First-principles data

Formula & System & Method & Remark & Quadrupole coupling C_Q of ¹⁷O [MHz] \\
\hline
amorphous InGaZnO4 of low density (5.24 g/cm³) & O atom (bonded to 2 In and 1 Ga; 3.55 Å from the defect) at interstitial H (charge -1; as a hydroxyl; nearest metals Zn at 2.6 Å, In at 2.7 Å, In at 2.7 Å, Ga at 3.0 Å and Ga at 3.3 Å) & HSE06 on r²SCAN geometries & such values missed their lab check; a learned potential made the glass; metals trap two of the electrons, and in HSE06 such forms are almost never as stable as charge +1; includes a lasting rearrangement of the glass & 5.18 \\